Computed values

Q: What does PBE give for a neutral Lu monovacancy (VLu) in BiLuSbSc (R3m) (28-atom cell, from the pure elements) (remark: doubtful)?
A: The formation energy is 3.29 eV.